crystal & symmetry & system & functional & remark & result & observed \\
\hline
LuSc5Ta2O14 & C2 & - & DFT (PBE) & - & hole eff. mass (directional harmonic avg.) 1.845 m_0 & - \\
ordered Hf0.5Ti0.5O2 & P2_1 & neutral Ti vacancy defect, calculated in a cell of 24 atoms & DFT (PBEsol) & - & average nearest-neighbor outward relaxation at the defect site 0.188 Å; maximum host-atom displacement 0.355 Å & - \\
V2MnFe & P4/mmm & - & DFT (LDA) & doubtful: it includes the strain energy of another functional's geometry & heat of formation -0.20 eV atom⁻¹ & - \\
ordered InSe0.5S0.5 & - & neutral In antisite on the Se site in a sheet, 36-atom host supercell, chemical potentials taken from the elemental phases & PBE+D3 & doubtful: it includes the strain energy of another functional's geometry & formation energy E_f 2.49 eV & - \\
NiRu3Al4 & Im-3m & Pt substituting for Ni, 1 in 4 & DFT (r2SCAN) & - & ΔE_sub -1.08 eV & - \\
monoclinic hafnium dioxide(001) & - & film thickness 10.3 Å & AM05 & - & electron affinity 3.10 eV & HfO2 (phase not stated): electron affinity 2.7 eV \\
Li3PS4 & I-42m & - & HSE06@PBE & - & calculated E_gap 3.93 eV & - \\
ordered Ga0.5Al0.5P(11-20) & P3m1 & film thickness 7.6 Å & DFT (PBE) & doubtful: it includes the strain energy of another functional's geometry & surface formation energy 0.74 J/m² & - \\
MnP-type zirconium monotelluride(010) & - & film thickness 9.3 Å & DFT (LDA) & - & average DOS within approximately ±0.2 eV of the Fermi level 0.719 states/eV per atom & - \\
PtNiSi2(110) & Pmc2_1 & film thickness 8.8 Å & DFT (PBE) & doubtful: it includes the strain energy of another functional's geometry & surface formation energy 1.39 J/m² & - \\
InGaSTe & Pmn2_1 & - & PBE0@PBE & doubtful & calculated E_gap 1.89 eV & - \\
B1 niobium(IV) carbide(001) & - & film thickness 17.9 Å & DFT (PBE) & - & average nearest-neighbor distance ⟨dNN⟩ 2.195 Å; height difference between the highest and lowest nuclei in the film 15.77 Å; shortest interatomic distance 2.088 Å & - \\
SrMg2Bi2 & P-3m1 & (11-20) surface, 9.6 Å film & DFT (PBEsol) & - & calculated direct gap Eg,dir 0.683 eV & - \\
YSi2TaO8 & I-4m2 & neutral O vacancy defect (site 1 of 2), 36-atom host supercell, chemical potentials taken from the elemental phases & DFT (PBEsol) & - & formation energy E_f 5.71 eV & - \\
TiNb2MoN4 & P2/m & neutral H interstitial, 32-atom host supercell, chemical potentials taken from the elemental phases & DFT (PBEsol) & - & formation energy E_f 1.29 eV & - \\
Ta5VC6(100) & C2/m & film thickness 6.6 Å & PET-MAD-S 1.6 (machine-learned potential) & - & surface formation energy 1.39 J/m² & - \\
GaBP2(11-20) & P3m1 & film thickness 5.3 Å & HSE06@PBE & - & ionisation energy 5.74 eV & - \\
ScSbGe2Se5 & P3m1 & - & PBE+rVV10L & - & hole eff. mass (directional harmonic avg.) 0.939 m_0 & - \\
MgZnO2 & P4/mmm & (110) surface, 10.6 Å film & PET-OMAD-S (machine-learned potential) & - & surface formation energy 0.81 J/m² & - \\
ZrSi3O8(010) & Cmmm & film thickness 9.5 Å & HSE06@PBE & - & calculated direct gap Eg,dir 4.487 eV & - \\
IrPd & P4/mmm & (110) surface, 3.9 Å film & DFT (PBEsol) & doubtful: it includes the strain energy of another functional's geometry & surface formation energy 2.45 J/m² & - \\
Fe3CoNi2 & P4/mmm & Fe-site Ru (next to 4 Fe and 8 Ni), doped with 8.33% ruthenium and biaxially strained by +1% in the (001) plane & DFT (PBEsol) & - & average DOS within approximately ±0.4 eV of the Fermi level 1.030 states/eV per atom; electron spin polarization in an energy window around EF -40.58 %; cell spin magnetic moment 41.45 Bohr magnetons; largest on-site spin moment 2.844 Bohr magnetons & - \\
ordered Mg0.5Zn0.5Se(11-20) & R3m & film thickness 10.2 Å & PBEsol+D3(BJ) & - & electron affinity 3.76 eV & - \\
SnCuS2 & P4mm & two-dimensional structure, number of layers: 2 & rev-vdW-DF2 & doubtful & E_vac − EF 4.41 eV & - \\